Calculated properties

r²SCAN gives a neutral N vacancy (next to 1 Al, 3 Sc and 2 Y) in YSc3Al2N6 in C2/m (36-atom cell, from the pure elements) an E_f of 3.92 eV.
MS1 predicts that a neutral nitrogen self-interstitial in Sc8CN3S3 in R-3m (relative to the pure elements, supercell of 30 atoms) (remark: doubtful: it includes the strain energy of another functional's geometry) has an E_f of -2.92 eV.
r²SCAN gives the (001) surface of Ni2Co in Immm (14.7 Å slab) an electronic density of states near the Fermi level (within about 0.2 eV) of 0.850 states/eV per atom, a DOS spin polarization near E_F of -68.48 % and a maximum site-projected spin moment of 1.942 Bohr magnetons.
optB88-vdW predicts that AlZn4Au3Ca2 in P-4m2 has an electronic density of states near the Fermi level (within about 0.4 eV) of 0.410 states/eV per atom.
MVS predicts that Ta5ZrC6 in P2/m has an electronic density of states near the Fermi level (within about 0.4 eV) of 0.274 states/eV per atom.
SOGGA gives a neutral vacancy on the yttrium sublattice in AlNi4Y in Cmmm (relative to the pure elements, supercell of 36 atoms) (remark: doubtful: it includes the strain energy of another functional's geometry) an E_f of 5.09 eV.
HSE06 predicts that a neutral tellurium self-interstitial in ZnHg2Cd3Te6 in Pm (relative to the pure elements, supercell of 24 atoms) (remark: doubtful: it includes the strain energy of another functional's geometry) has an E_f of 1.89 eV.
rVV10 gives selenium replacing sulfur (2-fold site) in stibnite diantimony trisulfide (site fraction 1/24) a ΔE_sub of 0.30 eV.